The (10-10) surface of Mg6Se5S (P31m) was studied in r²SCAN, where its valence band maximum below the vacuum level equals 6.63 eV.

Within r2SCAN+U, FeP3O9(010) (Cc, No. 9) is found to have a valence band maximum below the vacuum level of 7.83 eV.